Calculated properties

* Al<sub>2</sub>ScInN<sub>4</sub> (space group I-4m2, No. 119): M11 calculated minimum direct energy gap 8.575 eV